Calculated properties

At the PBEsol level, interstitial C at the asymmetric 53° (12 -10 -2 3)/(-4 -6 10 13) grain boundary in hcp Ru (site ranked 77 of 123 from the most stable by a learned potential, 0.77 solute atoms per nm²) (remark: not checked against measurements) shows an impurity segregation energy from the most stable site in the ruthenium bulk (negative if the impurity is bound) of -0.13 eV.